Simulation summary

transition-state theory on r2SCAN+rVV10 gives the reaction Si-O + HCl → Si-Cl + H-O of one molecule with one Si-O bond in amorphous SiOCN with 11% H (modelled as Si40O40N18C10H14) (at one 1.62 Å bond picked as typical, with the attacked Si bonded to 3 O and 1 N, and the leaving O to 2 Si at an angle of 120° to the bond) (remark: not checked against measurements; the glass is a bond-switching model; may be several orders of magnitude too high; rough, as the saddle's unstable mode wasn't resolved; the attacked bond doesn't fully break; a higher saddle may lie on the way; no tunnelling or back reaction) a base-10 logarithm of the unimolecular rate constant in s⁻¹ for reaction of the pre-reactive complex at 25 °C of -22.6 and a log10 of the reaction rate per bond in s⁻¹ at 25 °C, in equilibrium with the gas at 1 bar of -26.9. transition-state theory on r2SCAN+rVV10 gives the reaction S-S + CH3OH → S-OCH3 + H-S of one molecule with one S-S bond in a-GeS2 (scissile homonuclear S–S bond of 2.06 Å, picked for low TS energy, attacked S bound to 1 S and 1 Ge, leaving S bound to 1 S and 1 Ge at an angle of 93° to the bond) (remark: not checked against measurements; a learned potential made the glass; other bonds change too; may be several orders of magnitude too high; the highest of 2 saddles; a higher saddle may lie on the way; no tunnelling or back reaction) a base-10 logarithm of the unimolecular rate constant in s⁻¹ for reaction of the pre-reactive complex at 25 °C of -25.1 and a log10 of the reaction rate per bond in s⁻¹ at 25 °C, in equilibrium with the gas at 1 bar of -30.6. RPBE + harmonic transition-state theory on rescaled rev-vdW-DF2 geometries and vibrations gives outward H diffusion at the (111) surface of ferromagnetic Ni (H loading 10.5 atoms/nm² (5 per cell), one atom—the most weakly bound—moving from its preferred site 2.15–4.3 Å deep to its preferred site ≤ 2.15 Å deep, rest of the layer on the surface, without tunneling) (remark: not checked against measurements) a decadic logarithm of the 200 °C rate coefficient in s⁻¹ of 7.8, a decadic logarithm of the 300 °C rate coefficient in s⁻¹ of 8.8 and a decadic logarithm of the 400 °C rate coefficient in s⁻¹ of 9.4. transition-state theory on r2SCAN+rVV10 predicts that the reaction Ge-Ge + H2O → Ge-OH + H-Ge of one molecule with one Ge-Ge bond in amorphous GeSe (at one 2.5 Å bond picked as typical, with the attacked Ge bonded to 2 Se and 2 Ge, and the leaving Ge to 2 Se and 2 Ge at angles of 92°, 99° and 144° to the bond) (remark: not checked against measurements; a learned potential made the glass; may be several orders of magnitude too high; no tunnelling or back reaction) has a base-10 logarithm of the unimolecular rate constant in s⁻¹ for reaction of the pre-reactive complex at 25 °C of -21.3 and a log10 of the reaction rate per bond in s⁻¹ at 25 °C, in equilibrium with the gas at 1 bar of -21.4. r2SCAN+rVV10 + harmonic transition-state theory on rescaled rev-vdW-DF2 geometries and vibrations predicts that inward diffusion of N at the Al-terminated γ-TiAl(110) surface (indices of the four-atom cell, 1.5 N atoms/nm², from its most stable site on the surface to that up to 2.15 Å deep) (remark: not checked against measurements; the slab may have a lower magnetic state) has a decadic logarithm of the 200 °C rate coefficient in s⁻¹ of -6.1, a decadic logarithm of the 300 °C rate coefficient in s⁻¹ of -2.8 and a decadic logarithm of the 400 °C rate coefficient in s⁻¹ of -0.4. RPBE + harmonic transition-state theory on rescaled rev-vdW-DF2 geometries and vibrations predicts that boron diffusion toward the stepped Rh(211) surface from below (initial state: most stable subsurface site down to 2.15 Å, final state: most stable surface site, 1.4 B atoms nm⁻²) (remark: not checked against measurements) has a decadic logarithm of the 200 °C rate coefficient in s⁻¹ of 7.3, a decadic logarithm of the 300 °C rate coefficient in s⁻¹ of 8.4 and a decadic logarithm of the 400 °C rate coefficient in s⁻¹ of 9.1. r2SCAN+rVV10 + harmonic transition-state theory on rescaled rev-vdW-DF2 geometries and vibrations gives N diffusion into the Si-terminated C49-TiSi2(021) surface (axes a < c < b, the most weakly bound atom of an adsorbed layer of 4.9 N atoms/nm² (4 per cell), with the others left on the surface, from its most stable site up to 2.37 Å deep to that 2.37 to 4.73 Å deep) (remark: not checked against measurements; the real surface would probably be partly covered by its own adatoms) a decadic logarithm of the 200 °C rate coefficient in s⁻¹ of -17.5, a decadic logarithm of the 300 °C rate coefficient in s⁻¹ of -12.2 and a decadic logarithm of the 400 °C rate coefficient in s⁻¹ of -8.5. r2SCAN+rVV10 + harmonic transition-state theory on rescaled rev-vdW-DF2 geometries and vibrations gives inward migration of atomic silicon at the (111) surface of iridium (1.7 Si atoms/nm², from the most stable surface site to the most stable site 2.15–4.3 Å below the surface) (remark: not checked against measurements; the saddle leads to a state with a displaced host atom) a decadic logarithm of the 200 °C rate coefficient in s⁻¹ of -39.9, a decadic logarithm of the 300 °C rate coefficient in s⁻¹ of -30.8 and a decadic logarithm of the 400 °C rate coefficient in s⁻¹ of -24.4. transition-state theory on r2SCAN+rVV10 predicts that the reaction Si-O + NH3 → Si-NH2 + H-O of one molecule with one Si-O bond in a-TiSi2O6 (one scissile bond (1.64 Å, chosen for a low TS), attacked Si center bound to 4 O, leaving-group O to 1 Si and 1 Ti at 140° to the scissile bond) (remark: not checked against measurements; a learned potential made the glass; other bonds change too; may be several orders of magnitude too high; the search is unsure in glasses with a metal; includes the molecule's move from another atom, where it may react more easily; rough, as the saddle's unstable mode wasn't resolved; no tunnelling or back reaction) has a base-10 logarithm of the unimolecular rate constant in s⁻¹ for reaction of the pre-reactive complex at 25 °C of -5.5. transition-state theory on r2SCAN+rVV10 gives the reaction Al-O + H2O → Al-OH + H-O of one molecule with one Al-O bond in a-LaAlO3 (for a representative 1.78 Å bond between the Al under attack (bound to 4 O) and the leaving-group O (bound to 2 Al and 1 La, at 114° and 122° to the bond)) (remark: not checked against measurements; a learned potential made the glass; other bonds change too; may be several orders of magnitude too high; the search is unsure in glasses with a metal; includes the molecule's move from another atom, where it may react more easily; no tunnelling or back reaction) a base-10 logarithm of the unimolecular rate constant in s⁻¹ for reaction of the pre-reactive complex at 25 °C of -12.0. RPBE + harmonic transition-state theory on rescaled rev-vdW-DF2 geometries and vibrations predicts that F migration (inward) at NiAl(100) (Al termination) (F coverage 1.5 atoms/nm², from the most stable surface site to the most stable subsurface site up to 2.15 Å deep) (remark: not checked against measurements) has a decadic logarithm of the 200 °C rate coefficient in s⁻¹ of -38.2, a decadic logarithm of the 300 °C rate coefficient in s⁻¹ of -29.5 and a decadic logarithm of the 400 °C rate coefficient in s⁻¹ of -23.3. transition-state theory on r2SCAN+rVV10 gives the reaction Si-O + H2 → Si-H + H-O of one molecule with one Si-O bond in amorphous SiOₓ with x = 1.75 (modelled as Si40O70) (at one 1.61 Å bond picked as typical, with the attacked Si bonded to 4 O, and the leaving O to 2 Si at an angle of 123° to the bond) (remark: not checked against measurements; the glass is a bond-switching model; may be several orders of magnitude too high; the highest of 2 saddles; no tunnelling or back reaction) a base-10 logarithm of the unimolecular rate constant in s⁻¹ for reaction of the pre-reactive complex at 25 °C of -38.5 and a log10 of the reaction rate per bond in s⁻¹ at 25 °C, in equilibrium with the gas at 1 bar of -41.0. BEEF-vdW + harmonic transition-state theory on rescaled rev-vdW-DF2 geometries and vibrations predicts that outward diffusion of C at the Si-terminated MnP-type RhSi(011) surface (axes b < a < c, 1.3 C atoms/nm², from its most stable site 2.15 to 4.3 Å deep to that up to 2.15 Å deep) (remark: not checked against measurements; a whole plane shifted sideways, so it may depend on the slab's size) has a decadic logarithm of the 200 °C rate coefficient in s⁻¹ of 3.5, a decadic logarithm of the 300 °C rate coefficient in s⁻¹ of 5.2 and a decadic logarithm of the 400 °C rate coefficient in s⁻¹ of 6.4. transition-state theory on r2SCAN+rVV10 predicts that the reaction B-C + CH3OH → B-OCH3 + H-C of one molecule with one B-C bond in amorphous SiBCN with 8 at.% H (Si28B24N54C8H10 model) (for a single B–C bond of 1.6 Å chosen as representative, the attacked B having 2 N and 1 C nearest neighbours and the leaving C having 2 B and 2 Si, at 92°, 118° and 121° to the bond) (remark: not checked against measurements; the glass is a bond-switching model; other bonds change too; this glass's gap and easiest reactions may be those of defects; includes the molecule's move from another atom, where it may react more easily; no tunnelling or back reaction) has a base-10 logarithm of the unimolecular rate constant in s⁻¹ for reaction of the pre-reactive complex at 400 °C of -13.3 and a base-10 logarithm of the unimolecular rate constant in s⁻¹ for reaction of the pre-reactive complex at 900 °C of -2.8. RPBE + harmonic transition-state theory on rescaled rev-vdW-DF2 geometries and vibrations gives inward diffusion of N at the Si-terminated NiSi2(111) surface (the most weakly bound atom of an adsorbed layer of 5.9 N atoms/nm² (3 per cell), with the others left on the surface, from its most stable site on the surface to that up to 2.58 Å deep) (remark: not checked against measurements; the layer reconstructs the surface, and other reconstructions may be lower; a whole plane shifted sideways, so it may depend on the slab's size; the saddle leads to a state with a displaced host atom) a decadic logarithm of the 200 °C rate coefficient in s⁻¹ of -1.9, a decadic logarithm of the 300 °C rate coefficient in s⁻¹ of 0.7 and a decadic logarithm of the 400 °C rate coefficient in s⁻¹ of 2.6. r2SCAN+rVV10 + harmonic transition-state theory on rescaled rev-vdW-DF2 geometries and vibrations predicts that H in-diffusion at Al/Ru-terminated RuAl(110) (inward hop of the weakest-bound adsorbed H (10.5 nm⁻², 8/cell) from its most stable surface site to the most stable site ≤2.15 Å under the surface, other adatoms remaining on top, no tunneling) (remark: not checked against measurements; the slab may have a lower magnetic state) has a decadic logarithm of the 200 °C rate coefficient in s⁻¹ of 1.4, a decadic logarithm of the 300 °C rate coefficient in s⁻¹ of 3.5 and a decadic logarithm of the 400 °C rate coefficient in s⁻¹ of 4.9.